Q: What does r2SCAN+rVV10 give for the band of the bend of OH bonded to Si (mixed with the Si-O stretch of OH bonded to Si; the 3rd highest in wavenumber of 3 such; 2 modes per cell) at the reacting site after the step O-H* + Si(nPr)(OMe)3 → O-Si(OMe)3* + C3H8 on α-cristobalite SiO2(101) slab bearing 4.9 single silanols (≡Si-OH) per square nanometer of surface (1.6 nm² per periodic cell) (remark: not checked against measurements; the product may have lower forms)?
A: The IR intensity per cell with the field normal to the surface is 150 km/mol.

Q: What does r²SCAN give for Zn-doped InAlP2 (P-4m2, 6.25% of In sites substituted, 6.8×10²⁰ cm⁻³) (ordered alloy, periodic dopants in charge state q = 0, undoped lattice parameters from r2SCAN) (remark: not checked against measurements)?
A: The difference in Fermi level depth in the valence band (with SOC minus without, undoped host, rigid bands, equal hole count) is 0.025 eV.

Q: What does HSE06 give for a Ga vacancy near the interface of Al2SiO5 on GaN(0001) (0.8 Å into the GaN from interface 1, the Ga face, (0001), of GaN against Al2SiO5, at a site bonded to 3 N + 1 O) (remark: one site in one model; a metastable level; a broken-symmetry spin state; this method missed its lab check)?
A: The vertical transition level relative to the valence band maximum of GaN, q = 0 → -1 is 1.93 eV, the E_rel (q: 0 → -1, after the vertical transition) is 0.63 eV, the vertical transition level relative to the valence band maximum of GaN, q = -1 → 0 is 0.59 eV, the E_rel (q: -1 → 0, after the vertical transition) is 0.72 eV and the configuration-coordinate difference ΔQ between the 0 and -1 charge states is 2.1 amu^½ Å.

Q: What does ωB97X-D3(BJ) give for the bimolecular gas-phase exchange GeH4 + Al(CH3)2Cl → GeH3Cl + AlH(CH3)2?
A: The molar reaction entropy Δ_rS at T = 298 K and p = 1 bar is 14.5 J/(mol K) and the ΔZPVE from reactants to products is -1.5 kJ mol⁻¹.

Q: What does CCSD(T)//ωB97X-D3(BJ) give for electron-impact ion-pair formation from gas-phase Y(C(CH3)3)Cl2, e⁻ + Y(C(CH3)3)Cl2 → YCl2⁻ + (CH3)3C⁺ + e⁻ (remark: not checked against measurements)?
A: The thermochemical threshold at 0 K is 7.76 eV.

Task: estimate the HSE06 on r2SCAN geometries result for an O atom (bonded to 1 In and 3 Zn; 1.93 Å from the defect) at interstitial H (charge -1; as a hydroxyl; nearest metals Zn at 2.2 Å, Zn at 2.3 Å, Zn at 2.4 Å, Zn at 2.4 Å and Zn at 2.5 Å) in amorphous In-Zn oxide (In:Zn = 1:5) (remark: such values missed their lab check; a learned potential made the glass; metals trap two of the electrons, and in HSE06 such forms are almost never as stable as charge +1; includes a lasting rearrangement of the glass).
Answer: ¹⁷O QCC (C_Q) 1.42 MHz

Q: What does DD-PBE0 give for one F atom replacing one O atom in amorphous In-Zn oxide (In:Zn atomic ratio 1:3) (at an O site with original bond lengths of 1.95, 2.00 and 2.03 Å (Zn–O) and 2.05 Å (In–O)) (remark: a learned potential made the glass; not checked against measurements; one site in one model; includes a lasting rearrangement of the glass)?
A: The energy change on filling the oxygen vacancy from ½F2 (charge 0 before and +1 after, Fermi level at the conduction band edge, negative if favourable) is -3.98 eV.

Task: estimate the ωB97M-V/SMD//B3LYP-D4 result for the aqueous oxidation of the Ge-Si bond of Ge(OH)F2-SiH3 (a cluster model of SiGe) by HO2⁻ (3 further explicit waters, etchant at 1 mol/L, multistep oxidation) (remark: this method missed its lab check; the change with temperature is unreliable; ωB97M-V's barriers for Ge and SiGe are far above those from measured etch rates).
Answer: largest free energy barrier at 80 °C measured from the reactants or any preceding on- or off-pathway minimum 83.9 kJ mol⁻¹ and log10 of the per-bond transition state theory rate in s⁻¹ at 80 °C in 1 M etchant 0.5

Q: What does r2SCAN+rVV10 give for polar orthorhombic (Pca21) ZrO2 with Er on 6.25% of the cation sites and compensating vacancies on 1.56% of the O sites ((111) film with ε_xx = ε_yy = +2% in the film plane, one Zr30Er2O63 SQS supercell, homogeneous reversal via space group Pbcm, O atoms traversing the cation planes) (remark: not checked against measurements)?
A: The energy barrier to polarisation reversal, ΔE_b is 149.2 meV per formula unit, the energy of the switched state relative to the initial state, with the dopant sites unchanged is -2.6 meV per formula unit, the half the switched polarization along c is 70.5 μC/cm² and the projection of the spontaneous electric polarisation onto the film normal is 40.0 μC/cm².

Task: estimate the r2SCAN + T-matrix and Boltzmann transport result for the arsenic interstitial in monoclinic HfO2 (direction-averaged, q = +3, n_def = 1e20 cm⁻³, carrier-phonon scattering not included) (remark: this method missed its lab check on dopants that give free carriers; the defect's scattering is probably a little low; the host's anharmonic force constants fit less well than usual).
Answer: drop in κ_lat at T = 300 K 27 % and extra thermal resistivity at T = 300 K 28 m K/kW

Q: What does r²SCAN give for polar orthorhombic (Pca21) HfO2 with Sc on 6.25% of the cation sites and Mo on 3.12% of the cation sites (fully relaxed, one Hf29Sc2MoO64 special quasirandom structure (SQS), single-domain, x_1 along the long axis and x_3 along P, with P referenced to fluorite) (remark: not checked against measurements)?
A: The piezoelectric stress constant e33 is -1.44 C/m², the piezoelectric stress constant e31 is -2.38 C/m², the piezoelectric stress constant e32 is -1.70 C/m², the piezoelectric stress constant e15 is -0.37 C/m² and the piezoelectric stress constant e24 is 0.64 C/m².

Q: What does optB88-vdW//rev-vdW-DF2 give for the reaction AlH3(N(CH3)3)* → AlH2(N(CH3)3)* + H* on Al/Ni-terminated NiAl(110) precovered with 3.0 (EtCp) per nm² (1.64 nm² cell) (remark: the same calculation in rev-vdW-DF2 missed its lab check on clean surfaces' barriers; any barrier to entering the layer is left out)?
A: The TS energy vs. gas-phase reactant is -1.04 eV.

Task: estimate the optB86b-vdW on r2SCAN geometries result for an osmium dopant on a silicon site in Mo3Si in Pm-3n, #223 (remark: not checked against measurements).
Answer: Os impurity formation energy, referenced to bulk Os and bulk Si 1.74 eV

Q: What does rev-vdW-DF2 give for CH3OH* + I* → CH3O* + HI* on Mo(321) (5.4 I/nm² precoverage) (slab cell with a surface area of 1.11 nm²)?
A: The oxygen-hydrogen distance in the activated complex (bond being broken) is 2.28 Å, the d_TS(H-I), forming bond is 1.66 Å, the magnitude of the imaginary frequency at the transition state in the rigid-slab approximation is 163 1/cm, the net Bader charge of the adsorbate at the transition state is -0.56 e and the ZPE correction to E_a,fwd is -0.14 eV.

Q: What does HSE06-D3(BJ)//r2SCAN+rVV10 give for the etch step (*Si)SiF3 + Cl(g) → *Si• + SiClF3(g) (Cl• breaking the last Si-Si back bond; once the site has reacted with 2 F2) on Si(111), with one F on each top Si atom (1.15 nm² cell) (remark: not checked against measurements; an adsorbed atom starts beneath the surface; its electronic state is in doubt)?
A: The product desorption energy is 0.38 eV.

Q: What does r2SCAN on HSE06 geometries give for a palladium dopant on a gallium site in β-Ga2O3 in C2/m, #12 (charge 0, spin 1/2, on the Ga site with 6 O at a mean 2.00 Å, about C1 symmetry, nucleus: O with 2 Ga at 1.84 to 1.95 Å and 1 Pd at 2.02 Å, 2.02 Å from the atom with the most spin)?
A: The electric quadrupole interaction constant eQV_zz/h of O-17 is 6.60 MHz and the integrated spin magnetization in the atom's Voronoi volume is 0.026 electrons.

Task: estimate the HSE06 ΔSCF on r2SCAN geometries result for a hydroxyl's O at interstitial H (charge -1; with two electrons trapped on metals) in amorphous multicomponent oxide with In, Ga and Zn cations in a mole ratio of 10:1:1 (remark: a learned potential made the glass; most sites may ionize in a larger cell; some sites aren't minima in HSE06; most sites include a lasting rearrangement of the glass; most sites are probably less stable than at charge +1).
Answer: 1σ of the O 1s CLS (N = 30 sites) 0.47 eV

Task: estimate the HSE06 result for a pair made of a chlorine dopant on an oxygen site and a zirconium dopant on an aluminum site in alpha-Al2O3 (charge 0, spin 1, about C1 symmetry, nucleus: Zr with 5 O at 2.11 to 2.31 Å and 1 Cl at 2.35 Å, part of the defect and with the most spin) (remark: hardly checked against measurements for such a metal; the ground state is unsure; much of the isotropic part may be the PAW potential's error; the isotropic part is numerically unsure by about 3 MHz; the orbital term is left out, and may be large; the isotropic part lacks core polarization).
Answer: A(⁹¹Zr) principal value (smallest in magnitude) 79.0 MHz, intermediate-magnitude principal value of the ⁹¹Zr hyperfine tensor 110 MHz and zirconium-91 principal hyperfine coupling (largest in magnitude) 111 MHz

Q: What does DD-r2SCAN give for Sc on Ga's site next to interstitial F in wurtzite GaN in P63mc (net spin 1 μB at charge 0 and 0 μB at charge -1) (remark: one charge is never the lowest (negative U))?
A: The configuration-coordinate difference ΔQ between the q = 0 and q = -1 equilibrium geometries is 5.27 amu^½ Å and the largest single-atom relaxation between charge states 0 and -1 is 0.59 Å.

Q: What does r2SCAN+rVV10 give for the reaction PH3(g) → PH2* + H* (dissociative adsorption; PH2 goes to the Al atom and H to the N atom) at two bonded surface atoms (bare Al and bare N) on clean AlN(11-20) (1.07 nm² cell)?
A: The saddle-point distance R(P···Al) of the bond formed in the reaction is 2.40 Å, the saddle-point distance R(H···N) of the bond formed in the reaction is 1.49 Å, the saddle-point distance R(P···H) of the bond broken in the reaction is 1.66 Å and the lower bound on the imaginary barrier frequency ω‡ is 1256 1/cm.

Q: What does optB88-vdW//rev-vdW-DF2 give for the reaction SiI2OCH(CH3)2* → SiIOCH(CH3)2* + I* on Si/Ti-terminated C54-TiSi2(131) (axes a < b < c) (remark: the same calculation in rev-vdW-DF2 missed its lab check)?
A: The forward barrier E_a,fwd, referenced to the adsorbed reactant is 0.00 eV.

Task: estimate the binary-encounter-Bethe (BEB) theory on G0W0 levels//ωB97X-D3(BJ) result for gaseous InMe2(NMe3) (name: dimethyl(trimethylamine)indium) (remark: this method missed its lab check).
Answer: maximum total electron-impact ionization cross section 23.6 Å²

Task: estimate the transition-state theory on RPBE-D3(0) on r2SCAN+rVV10 geometries result for one Cl atom on free-standing pristine monolayer 1H-MoS2 (remark: not checked against measurements; bonds of the sheet break open; new bonds form within the sheet; the atom probably desorbs more easily than it passes; rough, by a factor of ten or more; no tunnelling).
Answer: log10 of the rate constant in s⁻¹ for crossing the barrier through the sheet from the landing site at 25 °C -124.9 and log10 of the rate constant in s⁻¹ for crossing the barrier through the sheet from the landing site at 400 °C -49.1

Task: estimate the PBEsol on HSE06 geometries result for Mg on In's site next to interstitial F in bixbyite In2O3 in Ia-3 (charge -1, spin 1/2, on the In site with 6 O at a mean 2.18 Å, about C1 symmetry, nucleus: In with 6 O at 2.13 to 2.26 Å, 2.26 Å from the atom with the most spin) (remark: a lower, rearranged state exists).
Answer: ¹¹⁵In nuclear quadrupole coupling constant 95.6 MHz and integrated spin magnetization in the atom's Voronoi volume -0.004 electrons

Task: estimate the r²SCAN result for O on F's site in CaF2 in Fm-3m (net spin 1 μB at charge +2 and 0 μB at charge +1) (remark: one charge would lose its carrier to a band; from an extrapolated curve; such barriers missed their lab check, and real ones can be far lower).
Answer: classical hole capture barrier at charge +1 from the configuration coordinate diagram 0.54 eV and non-radiative hole-capture barrier by Marcus theory, starting from charge state +1 0.57 eV

Task: estimate the r²SCAN result for Zr-doped wurtzite AlN with Zr on 6.25% of cation sites and charge-compensating vacancies on 2.08% of cation sites ((0001)-oriented film at -2% epitaxial strain, biaxial, one Al44Zr3N48 special quasirandom structure, uniform switching through the hexagonal layered (h-BN-type) phase) (remark: not checked against measurements).
Answer: energy barrier to polarisation reversal, ΔE_b 476.8 meV per formula unit, energy of the switched state relative to the initial state, with the dopant sites unchanged 0.2 meV per formula unit and half the switched polarization along c 136.4 μC/cm²

Q: What does optB88-vdW//rev-vdW-DF2 give for the reaction of W(CH3)6 gas with 3 CH3CH(CH3)OH gas to form solid tungsten, 3 CH3C(CH3)O(g) and 6 CH4(g) (remark: this method missed its lab check, putting depositions too far uphill)?
A: The electronic reaction energy ΔE_r is -4.93 eV, the Gibbs free energy change at 200 °C for gaseous reactants and products each at 1 bar is -8.60 eV, the Gibbs free energy change at 300 °C for gaseous reactants and products each at 1 bar is -9.29 eV and the Gibbs free energy change at 400 °C for gaseous reactants and products each at 1 bar is -9.97 eV.

Task: estimate the r²SCAN result for an O atom (bonded to 3 Ga at 1.84 to 2.27 Å) in amorphous indium gallium oxide with an atomic In:Ga ratio of 1:1 (defect-free, melt-quenched sample 7) (remark: such values missed their lab check; a learned potential made the glass).
Answer: ¹⁷O QCC (C_Q) 4.49 MHz and quadrupolar asymmetry 0.24

Task: estimate the PBEsol (partly with r2SCAN force constants) + T-matrix and Boltzmann transport result for a hydrogen dopant on a carbon site in 4H-SiC in P63mc, #186 (4H structure, H off-center at the quasicubic C site, 1×10²⁰ defects per cm³ in the -1 charge state, ignoring scattering by free carriers) (remark: the same calculation in r2SCAN missed its lab check on dopants that give free carriers; the defect's scattering is probably a little low; from a small supercell, whose images affect the defect strongly; rough, as a distortion around the defect is nearly unstable).
Answer: mean phonon-defect scattering rate τ⁻¹ at a frequency of 2 THz 11 ns⁻¹, mean phonon-defect scattering rate τ⁻¹ at a frequency of 3 THz 270 ns⁻¹, mean phonon-defect scattering rate τ⁻¹ at a frequency of 4 THz 220 ns⁻¹, mean phonon-defect scattering rate τ⁻¹ at a frequency of 6 THz 130 ns⁻¹, mean phonon-defect scattering rate τ⁻¹ at a frequency of 8 THz 130 ns⁻¹ and mean phonon-defect scattering rate τ⁻¹ at a frequency of 12 THz 140 ns⁻¹

Task: estimate the LAK on r2SCAN geometries result for an In atom (neighbours O at 2.07, 2.07, 2.08, 2.13 and 2.23 Å; nearest metal Zn at 3.25 Å; 2.8 Å from the defect) at interstitial H (charge +1; as a hydroxyl; nearest metals Zn at 2.3 Å, In at 2.6 Å, In at 2.7 Å, In at 2.8 Å and In at 3.0 Å) in amorphous indium zinc oxide with an atomic In:Zn ratio of 2:1 (remark: such values missed their lab check, which had only other elements; a learned potential made the glass; the sign means little, as η is near 1).
Answer: ¹¹⁵In quadrupole coupling C_Q (eQV_zz/h) -193 MHz and quadrupolar asymmetry 0.95

Q: What does PBEsol on HSE06 geometries give for a technetium dopant on a silicon site in beta-Si3N4 (charge +2, spin 1/2, about Cs symmetry, nucleus: N with 2 Si at 1.78 to 1.79 Å and 1 Tc at 1.83 Å, 1.83 Å from the atom with the most spin)?
A: The isotropic part of the nitrogen-14 hyperfine tensor is -2.79 MHz, the nitrogen-14 anisotropic hyperfine parameter (A∥ − a)/2 is 2.03 MHz, the C_Q(¹⁴N) is 0.70 MHz and the integrated spin magnetization in the atom's Voronoi volume is 0.024 electrons.

Q: What does r²SCAN give for an O atom (bonded to 3 In and 1 Ga; 3.59 Å from the defect) at interstitial H (charge +1; as a hydroxyl; nearest metals In at 2.3 Å, Ga at 2.4 Å, Ga at 2.7 Å, In at 3.0 Å and In at 3.2 Å) in amorphous indium gallium oxide with an atomic In:Ga ratio of 2:1 (remark: not checked against measurements; a learned potential made the glass; without the cell's charged background, about 0.2 eV higher per unit of positive charge; with the core hole its sign may differ)?
A: The initial-state O 1s core-level shift (CLS) from the mean O binding energy in the defect-free film is 0.49 eV and the O 1s binding energy shift in the initial-state approximation, relative to the same atom without the defect is 0.17 eV.